Within DFT-PBEsol, a (11-20)-oriented surface of rhombohedral ordered ScTe0.5Se0.5 in #166 (13.8 Å film) is found to have a workfunction of 3.31 eV.